According to DFT-PBE, the (11-20) surface of CaCuP [P63/mmc] (6.1 Å film) has a specific surface energy of 1.12 J/m².
At the DFT-PBE level, alpha-PbO2-type tin dioxide(010) [Pbcn, orthorhombic] (5.8 Å thick layer) shows a specific surface energy of 1.27 J/m².
At the DFT (r2SCAN) level, the (001) facet of anhydrite (calcium sulfate) (7.0 Å thick layer) shows a specific surface energy of 0.43 J/m².
According to DFT-PBEsol, BaTaS₃(101̄0) [P6₃/mmc, hexagonal] (11.7 Å thick layer) has a specific surface energy of 0.29 J/m².
According to SevenNet-l3i5+D3(BJ) (machine-learned potential), the (001) facet of stishovite (silica) (4.0 Å thick layer) has a specific surface energy of 3.18 J/m². In the lab, SiO2 (amorphous) shows a mean surface energy of 0.259 J/m² (296 K, heat of solution).
According to DFT-PBEsol, dhcp palladium(101̄0) (7.1 Å thick layer) has a specific surface energy of 1.78 J/m². Experiment gives Pd (fcc, Fm-3m) a mean surface energy of 2.1 J/m².
According to r2SCAN+rVV10, ScCu₃In₂O₆(010) [C2/m, monoclinic] (14.8 Å thick layer) has a specific surface energy of 1.25 J/m².
According to EAM (force field), ordered W₀.₅Mo₀.₅(100) [Cmmm, orthorhombic] (11.0 Å thick layer) has a specific surface energy of 2.77 J/m².
According to DFT-PBEsol, Li₄RhH₄(001) [I4/m, tetragonal] (6.1 Å thick layer) has a specific surface energy of 0.72 J/m².
At the DFT-PBE level, germanium carbide(112̄0) [R3̄m, rhombohedral] (6.5 Å thick layer) shows a specific surface energy of 1.29 J/m².
At the WC level, ordered Hf₀.₅Ti₀.₅O₂(100) [C2/m, monoclinic] (5.0 Å thick layer) (remark: doubtful: it includes the strain energy of another functional's geometry) shows a specific surface energy of 1.34 J/m².
At the rSCAN level, the (100) surface of TiPdSi2 [Pmn21] (7.8 Å film) (remark: doubtful: it includes the strain energy of another functional's geometry) shows a specific surface energy of 1.20 J/m².
According to PW91, the (0001) surface of α-quartz BeF2 [P3121] (7.0 Å film) (remark: doubtful: it includes the strain energy of another functional's geometry) has a specific surface energy of 0.83 J/m².
According to spline MEAM (force field), molybdenum(111) (6.3 Å thick layer) has a specific surface energy of 3.22 J/m². Measurements on Mo (bcc, Im-3m) find a mean surface energy of 2.2 J/m².
According to EAM (force field), L10 FeNi(110) (8.7 Å thick layer) has a specific surface energy of 1.90 J/m².
At the DFT (r2SCAN) level, TiIrSi₂(100) [Pmn2₁, orthorhombic] (7.9 Å thick layer) (remark: doubtful: it includes the strain energy of another functional's geometry) shows a specific surface energy of 1.40 J/m².
At the DFT-PBEsol level, CoPd(112̄0) [P6̄m2, hexagonal] (6.6 Å thick layer) shows a specific surface energy of 2.14 J/m².
At the r2SCAN+SOC level, Ni₂In₃(0001) [P3̄m1, trigonal] (16.1 Å thick layer) (remark: doubtful: it includes the strain energy of another functional's geometry) shows a specific surface energy of 1.22 J/m².
According to DFT-PBE, ordered Mg₀.₅Zn₀.₅O(101̄0) [R3̄m, rhombohedral] (4.3 Å thick layer) (remark: doubtful: it includes the strain energy of another functional's geometry) has a specific surface energy of 1.86 J/m².
At the DFT (LDA) level, zinc-blende niobium nitride(110) [F4̄3m, cubic] (10.1 Å thick layer) (remark: doubtful: it includes the strain energy of another functional's geometry) shows a specific surface energy of 1.47 J/m².
At the DFT-PBE level, FePt₂Ni(110) [P4/mmm, tetragonal] (7.7 Å thick layer) shows a specific surface energy of 2.06 J/m².
According to DFT-PBEsol, the (11-20) surface of KSrCO3F [P-6m2] (7.8 Å film) has a specific surface energy of 0.46 J/m².
At the PET-MAD-S 1.6+D3(BJ) (machine-learned potential) level, the (100) surface of Hg2MgSTe2 [Imm2] (4.5 Å film) shows a specific surface energy of 0.36 J/m².
At the PET-OMAD-S (machine-learned potential) level, AuIn(110) [P4/mmm, tetragonal] (10.4 Å thick layer) shows a specific surface energy of 0.46 J/m².